## zinc-blende AlAs [F-43m], neutral Al vacancy, 54-atom cell
hybrid DFT (HSE06) results
calculated widest band gap in the vicinity of the Fermi level: 1.305 eV
calculated HOMO-LUMO gap: 0.771 eV
total spin moment per cell: 3 Bohr magnetons
largest atomic spin magnetic moment: 0.304 Bohr magnetons
measured: undoped AlAs (zincblende, F-43m): band gap = 2.13 eV (300 K, indirect)

## Li4H8O4Br3Cl [Pm]
DFT (PBEsol) results
incompressibility: 28 GPa

## Zr2NbCN2 [Imm2], (010) surface, 6.8 Å film
SevenNet-l3i5 (machine-learned potential) results
γ_surf: 1.4 J m⁻²

## Sb2Se2Te, two-dimensional structure
DFT (LDA) results
electron affinity χ: 4.9 eV

## rutile osmium(IV) oxide, tantalum replacing osmium (Ta(Os)), 1 out of 8
revPBE results
remark: doubtful: it includes the strain energy of another functional's geometry
ΔE_sub: -5.1 eV

## orthorhombic dicalcium stannide
DFT (PBE) results
average volume per atom: 32 Å³/atom

## ScAl2GaO6 [R3]
SevenNet-0 (machine-learned potential) results
G_VRH: 94.60 GPa
VRH-averaged elastic modulus E: 246.0 GPa
C11: 356.9 GPa
C12: 160.8 GPa
C13: 121.8 GPa
C33: 330.1 GPa

## MgZnO2 [R3m], neutral oxygen monovacancy (V(O)) (next to 3 Mg and 1 Zn), 28-atom supercell
PBEsol+D3(BJ) results
calculated widest band gap in the vicinity of the Fermi level: 2.099 eV
calculated HOMO-LUMO gap: 2.099 eV
measured: Mg0.5Zn0.5O (alloy): band gap = 4.5 eV (film, metastable solid solution)

## dilead trioxide (Pb2O3) [Cmcm], (010) slab, film thickness 5.5 Å
vdW-DF2 results
electron affinity χ: 3.9 eV

## PbSe, (110) film, about 9 Å thick, with Ge for the outermost Pb
DFT (PBEsol) results
average nearest-neighbor distance: 2.733 Å
thickness between the outermost atoms: 6.167 Å
nearest-neighbour separation between a substitutional atom and the host film: 2.639 Å

## (11-20)-oriented Zn2SSe surface [R3m], film thickness 3.9 Å
DFT (LDA) results
remark: doubtful: it includes the strain energy of another functional's geometry
γ_surf: 0.5 J m⁻²

## MgCdZn2O4 [Amm2]
DFT (PBEsol) results
remark: without LO-TO splitting
ω_max(Γ): 576 cm⁻¹